When the (0001) face of BiPd2Te2 in No. 194 is calculated with r2SCAN, the workfunction is 5.03 eV. When CsYO2 in P63/mmc is calculated with r²SCAN+rVV10, the formation energy from the elements is -2.97 eV atom⁻¹.